Calculated properties

With MACE-MPA-0 (machine-learned potential), we obtain for an ultrathin sheet of Zr3TaSe7Te in Cm (number of layers: 1) (remark: doubtful: it includes the strain energy of another functional's geometry) an energy of formation of -1.1 eV per atom.
With PET-OMat-S (machine-learned potential), we obtain for TaV2Ni in Ama2 an energy of formation of -0.1 eV per atom.
Calculations on MgHf5Ir6 in Immm with PET-OMat-S (machine-learned potential) yield an energy of formation of -0.9 eV per atom.
Calculations on Au2Ag4In3Sn in Amm2 with vdW-DF3-opt2 (remark: doubtful: it includes the strain energy of another functional's geometry) yield an energy of formation of 0.0 eV per atom.
Calculations on BiB2O4F in P32 with AM05 (remark: doubtful: it includes the strain energy of another functional's geometry) yield an energy of formation of -2.2 eV per atom.
Calculations on Hf4MoPd3 in P4/mmm with SOGGA (remark: doubtful: it includes the strain energy of another functional's geometry) yield an energy of formation of -0.5 eV per atom.
With PET-MAD-S 1.6 (machine-learned potential), we obtain for Au2Cu2SnSb in I4mm an energy of formation of 0.0 eV per atom.
Calculations on Co2Ni7 in P-31m with r²SCAN yield an energy of formation of 0.0 eV per atom.
With GGA-PBEsol, we obtain for HfTiNi2Si2 in Pmn21 an energy of formation of -0.9 eV per atom.
With TM, we obtain for an ultrathin sheet of TiCr3Te8 in R-3m (number of layers: 1) (remark: doubtful: it includes the strain energy of another functional's geometry) an energy of formation of -0.3 eV per atom.
Calculations on Sr2Cu2CoO2Se2 in I4/mmm with GGA-PBEsol yield an energy of formation of -1.3 eV per atom.
With DFT-LDA, we obtain for Zn2As2O7 in P-1 (remark: doubtful: it includes the strain energy of another functional's geometry) an energy of formation of -1.5 eV per atom.